Relaxed structures from a DFT study of randomly placed Zr atoms on Al sites in Al (Fm-3m); 5.8 per 100 lattice sites

They can include metastable forms, forms that only their symmetry keeps from distorting, and reference structures, such as a clean host or a free molecule. Many lattices were held, and may come from another functional. Learned potentials proposed many of the starting structures, and made any amorphous part.

A periodic cell (196 Al and 12 Zr atoms), relaxed in PBEsol with the lattice free:
208
Lattice="4.079 -10.1693 10.0183 4.0589 -8.1295 -12.0081 14.2446 6.1 0.0111" pbc="T T T"
Al 6.121 -8.144 -10.005
Al 8.149 -6.179 -10.022
Al 12.202 -6.098 -9.996
Al 10.175 -4.075 -10.004
Al 18.33 -4.065 -10.017
Al 16.329 -2.059 -9.987
Al 14.263 -4.116 -9.94
Al 10.185 -6.098 -8.088
Al 6.079 -10.167 -7.989
Al 10.186 -10.198 -8.002
Al 8.121 -8.184 -8.015
Al 4.067 -8.13 -7.992
Al 12.274 -8.122 -8.005
Al 6.08 -6.137 -8.002
Al 14.292 -6.09 -7.997
Al 18.321 -6.088 -8.018
Zr 8.052 -4.093 -7.972
Al 16.317 -4.068 -7.99
Al 14.306 -2.015 -7.982
Al 16.282 0.001 -8.014
Al 12.282 -4.048 -7.945
Al 6.069 -12.203 -6.003
Al 10.133 -12.218 -6
Al 8.156 -10.16 -6.015
Al 12.214 -10.163 -5.973
Al 6.081 -8.122 -6.005
Zr 10.249 -8.076 -6.035
Al 14.275 -8.105 -6.004
Al 18.338 -8.129 -5.977
Al 8.1 -6.154 -6.002
Al 4.043 -6.083 -6.001
Al 12.283 -6.055 -6.023
Al 16.31 -6.096 -6.009
Al 10.216 -4.193 -5.963
Al 6.008 -4.08 -5.987
Al 18.284 -4.062 -5.984
Al 14.294 -4.027 -5.976
Al 16.28 -2.024 -5.96
Al 14.236 0.028 -5.959
Al 8.04 -1.98 -5.929
Al 12.287 -2 -5.935
Al 8.162 -4.156 -4.052
Al 10.219 -2.035 -4.058
Al 10.151 -14.224 -4.01
Al 8.113 -12.198 -4.021
Al 16.391 -12.188 -4.01
Zr 6.095 -10.154 -3.999
Al 18.349 -10.16 -3.968
Al 10.198 -10.141 -4.008
Al 14.304 -10.032 -3.97
Al 8.178 -8.162 -4.008
Al 20.335 -8.159 -3.967
Al 4.054 -8.137 -4
Al 12.241 -8.075 -3.99
Al 16.315 -8.114 -3.993
Al 6.135 -6.118 -4.011
Al 14.261 -6.103 -4.014
Al 18.303 -6.1 -3.979
Al 4.052 -4.051 -3.984
Al 12.226 -4.052 -3.954
Al 16.277 -4.099 -3.996
Al 5.979 -2.053 -4.016
Al 14.247 -2.031 -3.957
Al 12.173 0.015 -3.959
Al 8.11 0.078 -4.019
Al 14.203 2.061 -3.963
Al 12.135 -12.183 -3.875
Al 10.182 -6.115 -3.949
Zr 16.27 0.034 -3.894
Al 14.349 -12.185 -2.139
Zr 8.102 -2.071 -2.135
Al 10.202 -16.276 -2.006
Al 12.208 -14.346 -2.021
Al 16.266 -14.272 -1.957
Al 8.108 -14.235 -2.009
Al 6.079 -12.214 -1.993
Al 10.066 -12.184 -2.017
Al 8.135 -10.185 -1.994
Al 20.328 -10.172 -1.952
Al 12.193 -10.015 -1.995
Al 6.118 -8.124 -1.987
Al 10.165 -8.137 -1.973
Al 14.234 -8.08 -1.958
Al 18.304 -8.094 -1.984
Al 4.165 -6.091 -2.014
Al 8.177 -6.144 -2.001
Al 12.195 -6.097 -1.976
Al 16.27 -6.087 -2.018
Al 6.099 -4.095 -2.033
Al 10.18 -4.075 -2.019
Al 14.255 -4.069 -1.993
Al 18.292 -4.069 -1.976
Al 1.979 -3.97 -1.98
Al 16.294 -2.116 -2.002
Al 4.004 -2.025 -2.004
Al 12.209 -2.026 -1.984
Al 6.085 -0.014 -2.026
Al 10.139 -0.018 -2.003
Al 14.159 0.017 -1.965
Al 14.228 4.094 -1.963
Zr 18.293 -12.258 -1.942
Al 16.32 -10.12 -1.949
Al 12.171 2.002 -1.949
Zr 12.223 -12.159 -0.184
Zr 16.286 -0.009 -0.058
Al 8.147 -16.273 -0.012
Al 10.142 -14.242 -0.049
Al 8.083 -12.197 0.023
Al 10.14 -10.154 -0.007
Al 6.084 -10.149 0.013
Al 14.278 -10.131 0.011
Al 18.303 -10.14 0.033
Al 8.133 -8.169 0.02
Al 4.1 -8.133 0.015
Al 20.317 -8.132 -0.002
Al 6.153 -6.111 -0.015
Al 10.163 -6.089 -0.011
Al 18.318 -6.067 0.026
Al 14.208 -6.042 0.035
Al 4.072 -4.057 -0.025
Al 8.145 -4.1 -0.022
Al 16.282 -4.09 0.021
Al 12.203 -4.022 -0.031
Al 6.08 -2.067 -0.043
Al 10.143 -2.052 -0.025
Al 2.027 -1.993 0.013
Al 14.222 -2.027 0.008
Al 4.083 -0.036 -0.027
Al 8.122 -0.018 -0.019
Al 12.14 -0.044 0.016
Al 6.114 1.985 -0.011
Al 10.136 1.997 0.019
Al 14.238 2.042 0.02
Al 12.221 4.031 0.026
Al 16.302 -12.233 0.098
Al 12.186 -8.075 0.059
Zr 16.255 -8.051 0.076
Al 8.105 -14.239 1.99
Al 6.055 -12.199 2.018
Al 10.136 -12.181 1.964
Al 8.113 -10.198 2.019
Al 12.199 -10.132 1.974
Al 6.109 -8.133 2.029
Al 10.161 -8.139 2.014
Al 8.166 -6.17 1.986
Al 4.073 -6.077 1.99
Al 12.198 -6.025 2.007
Al 2.027 -4.061 1.991
Al 6.091 -4.104 1.97
Al 10.2 -4.065 1.958
Al 14.272 -4.032 2.002
Al 18.298 -4.043 2.025
Al 4.064 -2.075 1.985
Al 8.143 -2.014 2.008
Al 12.2 -2.03 2.02
Al 16.28 -2.019 2.023
Al 6.108 -0.062 2.01
Al 10.133 -0.039 2.003
Al 14.233 0.006 2.024
Al 12.2 1.982 1.975
Al 16.293 -10.162 2.058
Al 14.187 -8.074 2.051
Al 18.313 -8.135 2.067
Al 16.274 -6.077 2.094
Zr 14.287 -12.197 2.155
Al 8.077 -12.215 4.009
Al 6.093 -10.158 4.007
Al 10.165 -10.193 3.971
Al 8.153 -8.169 4.026
Al 4.056 -8.116 4.016
Al 12.189 -8.107 4.021
Al 20.328 -8.122 4.032
Al 6.088 -6.134 4.007
Al 14.253 -6.06 4.032
Al 4.034 -4.085 4.013
Zr 8.135 -4.123 3.968
Al 12.237 -4.055 4.014
Al 16.317 -4.056 4.012
Al 10.197 -2.041 4.038
Al 14.286 -2.027 4.017
Al 12.237 0.009 4.023
Al 16.262 0.009 4.03
Al 14.229 -10.067 4.053
Al 16.256 -8.122 4.071
Al 10.2 -6.121 4.054
Al 18.315 -6.092 4.061
Al 6.084 -12.175 6.009
Al 8.121 -10.199 5.996
Al 10.164 -8.176 5.997
Al 6.118 -8.13 6.001
Al 4.038 -6.113 6.034
Al 8.146 -6.127 6.048
Al 12.254 -6.098 6.027
Al 14.324 -4.069 5.981
Al 18.329 -4.049 6.032
Al 16.3 -2.054 6.038
Al 12.281 -2.016 6.004
Al 14.234 -8.116 6.068
Al 16.293 -6.101 6.053
Zr 10.228 -4.054 6.176
Al 6.121 -10.141 8.017
Al 8.156 -8.173 7.972
Al 4.09 -8.135 8.037
Al 12.224 -8.121 8.032
Al 10.204 -6.198 8.034
Al 14.284 -6.101 8.024
Al 16.308 -4.073 8.038
Al 4.103 -10.156 10.016

A periodic cell (196 Al and 12 Zr atoms), relaxed in PBEsol with the lattice free:
208
Lattice="4.0553 -8.0545 -12.1665 -12.1382 4.0487 -8.1159 8.0941 12.1092 -4.0793" pbc="T T T"
Al -2.034 4.053 -22.328
Al 0.002 6.013 -22.312
Al -4.012 -0.033 -20.252
Al -2.025 2.048 -20.291
Al 0.032 4.044 -20.286
Zr -4.146 4.083 -20.296
Al -2.026 6.088 -20.309
Al 2.023 6.063 -20.254
Al 6.043 6.051 -20.29
Al -0.024 8.064 -20.317
Al -6.028 -2.047 -20.215
Al -8.099 -2.035 -18.297
Al -2.038 0 -18.274
Al 0.001 2.008 -18.257
Al 4 2.062 -18.306
Al 2.001 4.067 -18.26
Al 6.085 4.072 -18.32
Al 0.041 6.103 -18.258
Al 4.042 6.099 -18.279
Al -2.095 8.113 -18.293
Al 2.022 8.101 -18.266
Zr -0.038 10.147 -18.295
Al -6.097 -4.056 -18.21
Al -4.05 -2.029 -18.23
Al -6.064 -0.003 -18.221
Al 1.989 0.008 -18.25
Al -4.057 2.022 -18.226
Zr -1.974 4.082 -18.202
Al -4.065 6.115 -18.216
Al -8.061 0.038 -16.26
Al 4.03 0.005 -16.279
Zr 5.998 2.119 -16.276
Al 4.018 4.133 -16.255
Al 8.093 4.071 -16.265
Al 4.04 8.128 -16.267
Al -4.063 -4.018 -16.194
Zr -0.051 -4.021 -16.229
Al -6.059 -1.993 -16.214
Al -2.028 -1.972 -16.245
Al 2.046 -2.004 -16.205
Al -4.037 0.019 -16.211
Al 0.01 0.025 -16.235
Al -2.012 2.036 -16.19
Al 2.051 2.047 -16.223
Al -6.037 2.069 -16.195
Al 0.026 4.048 -16.175
Al -4.009 4.084 -16.157
Al -6.033 6.085 -16.181
Al -1.999 6.105 -16.182
Al 2.012 6.084 -16.244
Al 6.069 6.1 -16.249
Al -4.043 8.115 -16.241
Al -0.004 8.102 -16.226
Al -2.013 10.093 -16.21
Al 2.025 10.112 -16.247
Al 4.049 6.132 -14.259
Al -0.043 -5.997 -14.17
Al -2.044 -3.98 -14.174
Al 2.024 -4.019 -14.189
Al -4.029 -1.972 -14.202
Al 0.012 -1.967 -14.196
Al 4.078 -1.988 -14.219
Al -2.006 0.036 -14.218
Al 2.037 0.044 -14.202
Al -6.044 0.055 -14.201
Al 6.012 0.051 -14.246
Al -8.035 2.045 -14.24
Al 0.014 2.042 -14.178
Al -4.008 2.061 -14.166
Al 4.044 2.06 -14.196
Al 8.067 2.111 -14.198
Al 10.085 4.038 -14.214
Al -6.031 4.058 -14.164
Al -1.999 4.062 -14.153
Al 2.049 4.063 -14.207
Al 6.056 4.104 -14.202
Al -4.009 6.077 -14.167
Al 0.015 6.059 -14.189
Al 8.067 6.098 -14.204
Al -6.042 8.109 -14.215
Al -1.994 8.079 -14.199
Al 2.017 8.094 -14.241
Al 6.09 8.12 -14.216
Al -3.989 10.075 -14.219
Al 0.019 10.079 -14.167
Al -1.976 12.075 -14.185
Al 1.95 -6.056 -12.162
Al 4.056 -4.049 -12.163
Al -2.009 -1.982 -12.17
Al 2.031 -2.008 -12.211
Al -4.036 0.027 -12.197
Al -0.003 0.026 -12.185
Al -10.08 2.048 -12.175
Al -2.006 2.038 -12.159
Al 2.028 2.046 -12.175
Al -6.067 2.054 -12.182
Al -8.084 4.03 -12.196
Al 0.016 4.056 -12.15
Al 4.047 4.109 -12.225
Al 8.07 4.097 -12.157
Al -6.056 6.077 -12.191
Al 2.026 6.093 -12.221
Al 6.053 6.116 -12.206
Al 10.083 6.092 -12.234
Al -4.036 8.102 -12.187
Al 0 8.078 -12.171
Al 4.051 8.119 -12.237
Al 8.102 8.096 -12.203
Al -6.06 10.092 -12.185
Al -1.994 10.095 -12.155
Al 2.026 10.109 -12.214
Al -4.013 12.09 -12.214
Al 0 -3.99 -12.143
Al 6.064 -2.101 -12.145
Al -8.099 0.032 -12.149
Zr 4.107 0.041 -12.103
Al 6.059 2.143 -12.146
Al -4.012 4.048 -12.148
Al -2.014 6.067 -12.146
Al 0.021 12.099 -12.134
Al -2.018 14.099 -12.136
Al -4.062 16.041 -12.145
Al 2.049 -4.047 -10.163
Al -4.028 -1.981 -10.17
Al 0.017 -1.993 -10.159
Al -2.014 0.025 -10.162
Al 1.991 0.01 -10.151
Al -4.017 2.028 -10.162
Al 0.027 2.039 -10.16
Al -6.007 4.055 -10.155
Al 2.042 4.096 -10.198
Al 6.058 4.103 -10.157
Al -7.986 6.02 -10.165
Al -4.023 6.088 -10.165
Al 4.043 6.087 -10.219
Al 8.078 6.111 -10.167
Al -6.076 8.105 -10.168
Al 2.037 8.106 -10.212
Al 6.062 8.096 -10.214
Al -4.061 10.142 -10.159
Al 4.04 10.125 -10.228
Al 2.022 12.107 -10.165
Al 4.049 -2.048 -10.147
Al -6.044 -0.017 -10.149
Zr -8.061 2.035 -10.079
Al 4.056 2.109 -10.134
Al -10.096 4.02 -10.094
Al -1.976 4.053 -10.128
Al 0.001 6.084 -10.142
Al -2.028 8.111 -10.14
Al -8.108 10.043 -10.125
Al -0.003 10.089 -10.141
Al -1.999 12.112 -10.128
Al -0.027 14.131 -10.104
Al 6.1 0.035 -10.033
Al 4.063 8.064 -8.261
Al 2.026 -2.043 -8.188
Al -4.044 0.022 -8.157
Al 4.116 0.032 -8.155
Al 2.04 2.078 -8.18
Al -4.026 4.039 -8.153
Al 4.068 4.06 -8.164
Al 2.011 6.082 -8.175
Al 6.106 6.06 -8.16
Al 2.023 10.076 -8.172
Al 6.112 10.066 -8.192
Al 4.043 12.106 -8.178
Al -2.02 -1.986 -8.133
Al -0.05 0.026 -8.147
Al -6.03 2.029 -8.095
Al -2.017 2.044 -8.123
Al 0.023 4.066 -8.126
Al -6.041 6.043 -8.136
Al -2.032 6.05 -8.106
Al -4.057 8.078 -8.132
Al -0.026 8.075 -8.116
Al 8.147 8.054 -8.127
Al -2.033 10.093 -8.114
Al 0.004 12.098 -8.118
Al -8.073 4.038 -8.047
Zr 2.038 -0.011 -6.212
Zr 4.058 6.128 -6.164
Zr 4.127 9.988 -6.161
Al 1.988 -3.977 -6.096
Al -0.037 -1.997 -6.109
Al -2.066 0.025 -6.108
Al -4.062 2.022 -6.116
Al -0.018 2.029 -6.121
Al 4.096 2.024 -6.106
Al -6.098 4.02 -6.101
Al -2.029 4.024 -6.076
Al 2.022 4.04 -6.131
Al -4.054 6.042 -6.11
Al -0.023 6.032 -6.087
Al 6.192 8.014 -6.112
Al 1.946 8.069 -6.134
Al 8.137 10.061 -6.12
Al 6.05 12.083 -6.114
Al 0.035 -0.038 -4.097
Al -2.025 2.007 -4.065
Al 2.039 1.962 -4.114
Al 0.017 3.999 -4.091
Al 4.054 4.035 -4.12
Al 2.036 6.016 -4.082
Al 6.101 10.024 -4.051
Al 4.007 8.056 -4.022
Zr 2.071 3.913 -2.051
Zr -0.031 1.899 -1.965

A periodic cell (196 Al and 12 Zr atoms), relaxed in PBEsol with the lattice free:
208
Lattice="0.0233 8.0794 12.2423 0.0085 -12.0701 8.1286 16.1613 0.0066 0.0268" pbc="T T T"
Al 4.069 -2.019 2.015
Al 8.031 -2.041 2.034
Zr 12.106 -2.049 2.022
Al 2.049 -0.003 2.007
Al 10.03 -0.04 2.021
Al 14.182 -0.019 2.041
Al 0.065 -2.024 2.055
Al 6.055 0.001 2.057
Al 0.011 -4.057 4.039
Al 8.072 -4.04 4.041
Al 0.024 0.065 3.993
Al 14.143 -6.033 4.093
Al 4.062 -4.01 4.053
Al 12.088 -4.031 4.14
Al 2.087 -2.026 4.068
Al 6.062 -2.023 4.071
Al 10.051 -2.032 4.082
Al 14.1 -2.013 4.067
Al 4.073 0.002 4.075
Al 8.058 -0.002 4.056
Al 12.079 -0.021 4.094
Al 2.109 2.015 4.086
Al 10.109 2.011 4.114
Al 14.066 1.953 4.103
Al 6.089 2.052 4.114
Al 6.081 -8.055 5.989
Al 4.071 -6.029 6.01
Zr 16.113 -1.967 6.05
Al 2.043 -8.024 6.111
Al 10.081 -8.048 6.09
Al 14.166 -8.032 6.101
Al 0.014 -6.031 6.062
Al 8.121 -6.005 6.07
Al 12.103 -6.049 6.118
Al 2.035 -4.015 6.113
Al 6.125 -3.996 6.066
Al 10.097 -4.019 6.125
Al 14.094 -4.017 6.121
Al 4.075 -2 6.127
Al 8.084 -1.982 6.117
Al 2.083 -0.009 6.091
Al 6.065 0.015 6.123
Al 10.082 0.019 6.089
Al 14.057 0.005 6.108
Al 4.076 2.032 6.15
Al 8.094 2.023 6.12
Al 12.071 -2.011 6.153
Al 16.157 1.939 6.216
Al 12.082 2.031 6.168
Al 2.072 4.029 6.162
Al 6.089 4.036 6.18
Al 10.073 4.045 6.185
Al 14.099 4.018 6.231
Al 6.052 -10.151 8.138
Al 10.12 -10.051 8.141
Al 2.039 -10.019 8.135
Zr 7.988 -8.063 8.101
Zr 4.156 -7.97 8.132
Al 12.173 -8.039 8.112
Al 6.184 -5.957 8.133
Al 10.128 -6.029 8.126
Al 14.13 -5.999 8.087
Zr 4.134 -4.097 8.131
Al 16.132 -3.973 8.145
Al 10.113 -1.986 8.147
Al 0.037 -0.004 8.144
Al 8.082 0.024 8.13
Al 12.1 0.01 8.13
Al 2.014 2.032 8.148
Al 14.179 -10.056 8.16
Al 16.15 -8.012 8.15
Al 1.978 -6.014 8.153
Al 8.133 -3.966 8.155
Al 12.111 -3.988 8.183
Al 2.03 -2.009 8.151
Al 6.075 -1.96 8.169
Al 14.135 -1.943 8.184
Al 4.017 0.019 8.154
Al 6.065 2.03 8.17
Al 14.141 2.023 8.2
Al 10.087 2.055 8.169
Al 8.089 4.049 8.204
Al 16.172 4.02 8.158
Al 4.069 4.063 8.186
Al 12.101 4.059 8.213
Al 0.037 -10.058 10.112
Al 8.104 -10.056 10.198
Al 12.162 -10.146 10.182
Al 4.058 -10.038 10.19
Al 14.111 -8.099 10.206
Al 2.011 -8.006 10.183
Zr 10.25 -8.014 10.236
Al 8.117 -6.024 10.2
Al 12.214 -5.958 10.201
Zr 16.045 -5.943 10.215
Al 2.072 -4.057 10.175
Al 6.108 -4.007 10.218
Al 10.126 -3.994 10.203
Al 14.093 -3.913 10.247
Al 0.036 -2.041 10.236
Al 4.038 -2.014 10.176
Al 8.07 -2.013 10.191
Al 12.16 -1.973 10.216
Al 6.077 0.018 10.173
Zr 10.069 0.018 10.186
Al 14.213 0.032 10.174
Al 4.092 2.057 10.2
Al 8.077 2.072 10.222
Al 12.124 2.054 10.177
Al 2.11 4.047 10.201
Al 6.085 4.052 10.205
Al 10.095 4.074 10.233
Al 14.104 4.072 10.213
Zr 0.034 6.038 10.159
Al 4.099 6.084 10.2
Al 8.083 6.072 10.196
Al 12.08 6.104 10.191
Al 6.085 -8.036 10.268
Al 4.069 -6.043 10.261
Zr 1.988 0.085 10.257
Al 16.151 2.143 10.254
Al 2.02 -6.038 12.214
Al 4.046 -4.036 12.236
Al 8.112 -4.008 12.231
Al 6.052 -2.009 12.227
Al 8.056 0.006 12.243
Al 6.081 2.02 12.226
Al 4.076 4.065 12.222
Al 8.095 4.061 12.249
Al 12.102 4.072 12.184
Al 6.083 6.045 12.227
Al 2.073 6.066 12.23
Al 10.072 6.066 12.233
Al 14.162 6.075 12.233
Al 4.063 8.061 12.231
Zr 16.131 -8.165 12.341
Al 4.075 -8.027 12.282
Al 8.128 -8.025 12.268
Al 12.134 -8.041 12.344
Al 6.109 -6.032 12.252
Al 10.112 -6.004 12.272
Al 14.127 -5.999 12.333
Al 12.119 -4.011 12.259
Al 16.175 -3.962 12.295
Al 2.057 -2.016 12.262
Al 10.135 -1.993 12.278
Al 14.18 -2.023 12.304
Al 4.063 0.027 12.256
Zr 12.265 0.075 12.304
Al 16.143 0.051 12.345
Al 10.106 2.049 12.256
Al 2.048 2.08 12.299
Al 14.214 2.137 12.265
Al 0.041 4.081 12.271
Al 8.105 8.051 12.25
Al 6.071 0.019 14.238
Al 4.064 2.05 14.245
Al 8.105 2 14.245
Al 6.075 4.03 14.242
Al 4.074 -6.014 14.277
Al 8.101 -6.02 14.286
Al 12.114 -6.02 14.293
Al 16.18 -5.988 14.295
Al 2.03 -4.017 14.275
Al 6.089 -4 14.253
Al 10.125 -3.992 14.281
Al 14.176 -3.998 14.299
Al 0.06 -1.958 14.306
Al 4.059 -2.011 14.277
Al 8.112 -1.976 14.255
Al 12.163 -2.01 14.307
Al 2.062 0.026 14.28
Al 10.135 0.018 14.281
Al 0.057 2.027 14.303
Al 12.161 2.091 14.335
Al 10.074 4.031 14.272
Al 2.066 4.07 14.274
Al 14.224 4.061 14.288
Al 14.198 0.029 14.375
Al 4.066 0.029 16.245
Al 6.09 2.043 16.242
Al 2.1 -5.989 16.283
Al 6.092 -5.997 16.292
Al 10.084 -5.988 16.317
Al 14.121 -6.004 16.309
Al 4.083 -3.99 16.314
Al 8.097 -3.975 16.284
Al 12.126 -3.992 16.31
Al 0.035 -3.945 16.3
Al 2.067 -1.957 16.337
Al 6.085 -1.987 16.274
Al 10.12 -1.966 16.307
Al 0.059 0.037 16.317
Al 8.114 0.022 16.279
Al 12.141 0.022 16.333
Al 2.08 2.044 16.298
Al 10.12 2.024 16.297
Al 14.174 -1.976 16.358
Al 2.082 -3.968 18.337
Al 6.095 -4.009 18.331
Al 10.099 -3.987 18.331
Al 14.151 -3.979 18.338
Al 4.078 -1.961 18.319
Al 8.108 -2.013 18.319
Al 0.052 -1.949 18.364
Al 12.133 -1.944 18.363
Al 0.049 -3.999 20.344
Al 12.138 -3.98 20.347
